Simulation summary

G0W0 from r²SCAN, with spin-orbit coupling where it matters, at 300 K run on 2H-carborundum, start: r²SCAN, carriers: holes finished: DOS mass of holes mdh from G0W0 quasiparticle bands = 1.66 mₑ
PBEsol run on Ba2Pb(AsO4)2 (10-11) (R-3m) finished: IP = 5.04 eV
r²SCAN run on CuGaOSe (P2_1/c) finished: net magnetization = 0.00 μ_B/atom
HSE06+D3 run on CdAsP (Pna21) finished: ΔEf = -0.06 eV per atom
r²SCAN run on Hf3Ti2Ge3 (P63/mcm) finished: shear modulus = 91 GPa, Young's modulus = 224 GPa
r²SCAN run on Ta2MnB2 (P4/mbm) finished: highest magnetic moment on any atom = 1.36 μB, saturation magnetization = 0.00 T, unsigned degree of spin polarisation at EF = 0.00 %, energetic preference for ferromagnetism over the lowest-lying alternative ordering = -27 meV per magnetic atom
r²SCAN+rVV10 run on RhCd7Zn8Sn16Sb32 (P-4) finished: ΔEf = -0.05 eV per atom
r²SCAN+rVV10 run on LiSn3Te4 (Cmmm) finished: incompressibility = 43 GPa